First-principles data

When PbMg7S6Se2 (space group P3m1) is calculated with HSE06, the ΔE_f is -1.34 eV per atom.
When Ba2HfO4 (space group I4/mmm) is calculated with B3PW91, the calculated VBM–CBM gap is 5.23 eV.
When AgCu2Al (space group Pm) is calculated with PET-OMAD-S (machine-learned potential) (remark: without LO-TO splitting), the highest Γ-point phonon frequency is 314 cm-1.
When Pb2AgCuS2F2 (space group P-4m2) is calculated with PBEsol, the atomic volume is 17.5 Å³/atom.
When gamma-InSe (space group R3m) is calculated with LDA (remark: doubtful: it includes the strain energy of another functional's geometry), the energy relative to the P63/mmc phase is -1.26 meV/atom.
When Li3NbO4 (space group P2/c) is calculated with WC (remark: doubtful: it includes the strain energy of another functional's geometry), the ΔE_f is -2.53 eV per atom.
When chalcopyrite CuGaTe2 (space group I-42d) (+1.5% uniaxial strain along [100]) is calculated with TASK, the electron effective mass is 0.11 m0.
We ran PBEsol on 2H delafossite YCuO2 and found that its ΔE_f is -2.45 eV per atom.